Calculated properties

Compound & Space group & Method & Result \\
\hline
C$_6$H$_{10}$N$_4$O & #2 & r2SCAN+rVV10 & energy above hull 190 meV/atom; cohesive energy 4.53 eV/atom; density 1.25 g/cm³ \\
Cs$_2$TaCl$_4$F$_2$ & #12 & r2SCAN+rVV10 & sizes of spin moments (with spin-orbit coupling, Ta) 0.33 μB \\
Tl$_3$In$_3$CrBr$_8$ & #12 & r2SCAN+U+rVV10 & Neel temperature 0.96 K; mean field temperature 2.0 K; Curie Weiss temperature -0.85 K; magnon bandwidth 0.34 meV \\
CaScGa & #129 & r2SCAN & permittivity at 633 nm (ε1) 3.0; permittivity at 633 nm (ε2) 15 \\